First-principles data

RbO8 (P4/mmm, No. 123), neutral O_i center, 36-site supercell, μ_O at the O-rich limit
functional: r2SCAN+D4
remark: doubtful: a missing or small moment may come from starting with too little spin, or none
E_f: 2.47 eV

La2YPt4Ga3 (C222, No. 21), neutral V_Pt center (site 3 of 3), 30-atom supercell, elemental reference states
functional: PET-OMAD-S (machine-learned potential)
remark: doubtful
E_f: 2.01 eV

Mg2CdZn5O8 (P3m1, No. 156), neutral Cd_Mg center (site 2 of 2), 48-atom supercell, elemental reference states
functional: LDA
remark: doubtful: it includes the strain energy of another functional's geometry
E_f: 3.24 eV

Ni9ZnGa2 (P4/mmm, No. 123), neutral V_Ni center (site 3 of 4), 48-atom supercell, elemental reference states
functional: PET-OMat-S (machine-learned potential)
E_f: 1.20 eV

In6Al2N5P3 (Cm), neutral P vacancy (site 2 of 3), 32-atom cell, from the pure elements
functional: MACE-MPA-0 (machine-learned potential)
E_f: 1.18 eV

Cd2SnGeAs4 (I-4, No. 82), neutral V_Cd center (site 2 of 2), 32-atom supercell, elemental reference states
functional: GGA-PBEsol
remark: doubtful
E_f: 1.94 eV

Ti2Ta5 (I4/mmm, No. 139), neutral V_Ta center (next to 13 Ta and 1 Ti), 35-site supercell, μ_Ta at the Ta-rich limit
functional: GGA-PBEsol
E_f: 2.74 eV

Mg2BiO4 (I4_1/amd, No. 141), neutral C_i center, 28-atom supercell, elemental reference states
functional: GGA-PBEsol
E_f: 0.06 eV